Simulation summary

At the r2SCAN+rVV10 level, tetragonal cesium actinium beryllium nitride CsAcBe₄N₄ in P4/nbm, tetragonal shows a calculated band-gap energy of 1.40 eV.
At the DFT (r2SCAN) level, gamma-Na₂MoO₄ shows an electronic dielectric permittivity εel (r2SCAN meta-GGA) of 2.65.